Computed values

Br2 I4 Nb1 Rb2 [C2/m]
functional: SevenNet-0 (machine-learned potential)
bulk elastic modulus: 8 GPa